An O atom (bonded to 1 Ga and 2 Zn; 2.94 Å from the defect) at an O vacancy holding one H (charge -1; as H on metal; the missing O was bonded to 1 Ga and 2 Zn; nearest metals Ga at 1.7 Å, Zn at 2.0 Å, Zn at 2.3 Å, Zn at 2.8 Å and Ga at 3.6 Å) in amorphous gallium zinc oxide with an atomic Ga:Zn ratio of 1:1 was studied in r²SCAN (remark: such values missed their lab check; a learned potential made the glass; it may ionize in a larger cell; metals trap two of the electrons), where its C_Q(¹⁷O) equals 5.12 MHz and its EFG tensor asymmetry equals 0.20.